With rVV10, we obtain for monoclinic I4 O3 W2 (C2/m, #12) an average volume per atom of 26.3 Å³/atom.

With DFT (PBEsol), we obtain for V2Sn3Te10 (C2/m) an average volume per atom of 28.2 Å³/atom.

Calculations on anti-post-perovskite V3PN with PET-MAD-S 1.6 (machine-learned potential) yield an average volume per atom of 11.0 Å³/atom.

Calculations on tetragonal Sc5 Se4 Sn1 (I4/m, #87) with DFT (PBEsol) yield an average volume per atom of 20.7 Å³/atom.

Calculations on cubic Fe1 S1 Se1 (P213, #198) with r2SCAN meta-GGA yield an average volume per atom of 14.5 Å³/atom.

Calculations on monoclinic Pb3 Se2 Te1 (C2/m, #12) with DFT (PBEsol) yield an average volume per atom of 30.0 Å³/atom.

Calculations on monoclinic La1 O8 Sr2 Y1 (Cm, #8) with r2SCAN meta-GGA yield an average volume per atom of 15.4 Å³/atom.

With r2SCAN meta-GGA, we obtain for tetragonal La1 Pd2 Zr1 (P4/mmm, #123) an average volume per atom of 21.5 Å³/atom.

Calculations on tetragonal Ge2 Si3 Sn1 (I-4m2, #119) with DFT (PBEsol) yield an average volume per atom of 23.0 Å³/atom.

Calculations on cubic In2 Ni1 (Fm-3m, #225) with DFT-LDA yield an average volume per atom of 18.4 Å³/atom.

Calculations on BaIrAs2 (Cmcm) with PET-OMAD-S (machine-learned potential) yield an average volume per atom of 22.2 Å³/atom.

Calculations on rhombohedral Al3 Hf2 W1 (R-3m, #166) with r2SCAN meta-GGA yield an average volume per atom of 17.4 Å³/atom.

With SevenNet-l3i5 (machine-learned potential), we obtain for monoclinic ordered AgSnSi1.5Ge0.5Te4 (C2/m, #12) an average volume per atom of 27.1 Å³/atom.

Calculations on monoclinic Al3 Au2 Ba1 (C2/m, #12) with DFT (PBEsol) yield an average volume per atom of 22.0 Å³/atom.

Calculations on tetragonal In1 Li2 Sb1 Se4 (I-4m2, #119) with MS-B86bl yield an average volume per atom of 22.7 Å³/atom.

With PET-MAD-S 1.6 (machine-learned potential), we obtain for AlGa3S2Se4 (P1) an average volume per atom of 24.3 Å³/atom.

Calculations on orthorhombic ordered In0.75Ga0.25P0.75Sb0.25 (Amm2, #38) with r2SCAN meta-GGA yield an average volume per atom of 26.5 Å³/atom.

With DFT (PBEsol), we obtain for orthorhombic Cr1 Ti2 V2 (Fmmm, #69) an average volume per atom of 13.9 Å³/atom.

With DFT (PBEsol), we obtain for monoclinic Co2 Ni4 Pd3 (C2/m, #12) an average volume per atom of 11.9 Å³/atom.

With r2SCAN meta-GGA, we obtain for orthorhombic ordered SrIn0.5Ga1.5S4 (P222, #16) an average volume per atom of 24.4 Å³/atom.

Calculations on Y3Sc7 (C2/m) with r2SCAN meta-GGA yield an average volume per atom of 27.3 Å³/atom.

With SevenNet-l3i5 (machine-learned potential), we obtain for rhombohedral Ag1 Cs1 F6 Rb1 Sc1 (R3, #146) an average volume per atom of 18.6 Å³/atom.

With CHGNet 0.3.0 (machine-learned potential), we obtain for orthorhombic ordered PbSe0.4Te0.6 (Immm, #71) an average volume per atom of 33.4 Å³/atom.

Calculations on tetragonal Cs2 H4 Pd1 (I4/mmm, #139) with HSE06 hybrid DFT yield an average volume per atom of 25.3 Å³/atom.